DFT results

According to r²SCAN, In3WO6 in Ia-3d has a volume of 14.8 A^3/atom.